Simulation summary

cubic FeGaGe (F-43m) / HSE06 / lowest optical phonon frequency at Γ (imaginary shown as negative): 184.5 1/cm
trigonal Ga2Al2AsSb3 (P3m1) / PET-OMat-S (machine-learned potential) / lowest optical phonon frequency at Γ (imaginary shown as negative): 38.90 1/cm
rutile-type zirconium oxide (P4_2/mnm) / r2SCAN / lowest optical phonon frequency at Γ (imaginary shown as negative): 118.4 1/cm
tetragonal K2HgGeSe4 (I-42m) / PBEsol / lowest optical phonon frequency at Γ (imaginary shown as negative): 36.82 1/cm
β-lead monoxide (Pbcm), (100) in-plane biaxial strain of -1% / r²SCAN+rVV10 / lowest optical phonon frequency at Γ (imaginary shown as negative): 59.93 1/cm
rhombohedral InGa6P5As2 (R3m), uniaxially strained by -2.25% along [11-20], zero transverse strain / HSE06 / lowest optical phonon frequency at Γ (imaginary shown as negative): 36.70 1/cm
monoclinic BaSr2CaTe4 (P2/m), (100) in-plane biaxial strain of -0.5% / PBEsol / lowest optical phonon frequency at Γ (imaginary shown as negative): 45.39 1/cm / mean electronic dielectric constant ε∞: 6.450 / directionally averaged long-wavelength refractive index: 2.540
orthorhombic Y2NiAg (Amm2) / HSE06 / lowest optical phonon frequency at Γ (imaginary shown as negative): 87.48 1/cm